Crystal & Symmetry & Functional & Remark & Piezoelectric matrix element d15 (strain-charge form) [pC/N] & Piezoelectric matrix element d24 (strain-charge form) [pC/N] & Piezoelectric matrix element d31 (strain-charge form) [pC/N] & Piezoelectric matrix element d32 (strain-charge form) [pC/N] & Piezoelectric matrix element d33 (strain-charge form) [pC/N] \\
\hline
Ca2ZnBiSb & Cmc2_1, no. 36 & r²SCAN+rVV10 and r²SCAN & signs depend on the cell's orientation & -2.5 & -12.0 & -7.7 & -12.7 & 34.5 \\